Simulation summary

| crystal | space group | system | functional | E_f [eV] |
|---|---|---|---|---|
| Zn6Ba5Tl2Li5K5GeF36 | Cm | neutral vacancy on the zinc sublattice, Zn-rich growth conditions | r2SCAN meta-GGA | 0.34 |
| Ti8ScNi4Mg3O24 | R-3 | neutral vacancy on the oxygen sublattice, O-rich growth conditions | r2SCAN meta-GGA | 5.57 |